Compound  Symmetry  System  Theory  Remark  Result
Sc₃Pt₂Ga₃  -  (101̄0) surface slab, about 12 Å thick, orientation given in the ordered crystal's axes, with palladium in place of the outermost platinum  BEEF-vdW  doubtful  density of states within about 0.2 eV of the Fermi level 0.591 states/eV per atom
Mn₂BiTe  No. 187  neutral antisite bismuth on the manganese sublattice (BiMn), calculated in a cell of 32 atoms  DFT-PBEsol  -  mean outward shift of the defect site's first shell of neighbours 0.209 Å; largest shift of a host atom 0.292 Å
Ti₃NbRu₄(110)  No. 123  10.8 Å thin film  DFT-r2SCAN  -  work function 4.54 eV
Ni2CuAl4  C2/m  Pd substituting for Ni (site 2 of 2), 12.5% Pd  DFT-HSE06  -  density of states within about 0.4 eV of the Fermi level 0.228 states/eV per atom
MnPd₄CuNi₃  No. 42  -  DFT-PBEsol  -  mean distance from Ni to its 12 nearest neighbours 2.601 Å
TiN₃Cl₃  No. 2  oxygen substituting for chlorine (OCl) (site 3 of 3), 16.7% O-doped  MN15  doubtful  calculated widest gap near the Fermi level 2.932 eV
MgHfNiZn(110)  No. 216  11.1 Å thin film  SCAN+rVV10  -  work function 4.19 eV
Hf₂RhZn(110)  No. 123  9.3 Å thin film  DFT-HSE06  -  calculated band gap 0.00 eV
α-TiPt(110)  -  4.7 Å thin film  DFT-PBEsol  -  calculated band gap 0.00 eV
Li₄SrAs₂(112̄0)  No. 166  6.6 Å thin film  DFT (LDA)  -  calculated band gap 0.53 eV
CdZnSSe  Pm  (010) surface, 14.1 Å film  DFT-PBEsol  -  surface energy 0.32 J/m²
CsLi₂BaBr₅  No. 123  selenium substituting for bromine (SeBr) (6-fold site), 1 of 20 replaced  DD-r2SCANH  -  calculated gap between filled and empty levels 3.354 eV; net spin moment of the cell 1 μB; largest spin moment on one atom 0.524 μB
Ca3W2N6  I4/mmm  (101) surface, 11.4 Å film  DFT-r2SCAN  -  ionization energy 4.06 eV
ordered Hf₀.₁₂₅Zr₀.₂₅Ti₀.₆₂₅N  No. 160  oxygen substituting for nitrogen (ON) (site 6 of 8), 12.5% O-doped  OFR2  -  density of states within about 0.4 eV of the Fermi level 0.413 states/eV per atom
MgZr₃Rh₄(112̄0)  No. 166  9.1 Å thin film  DFT-PBEsol  -  work function 4.14 eV
SrMgZnSb₂O₈  No. 143  -  DFT-HSE06  doubtful  hole mass (harmonic mean over directions) 6.147 m_e